Within r2SCAN meta-GGA, HgZnSeTe in P3m1 is found to have a computed band gap of 0.00 eV.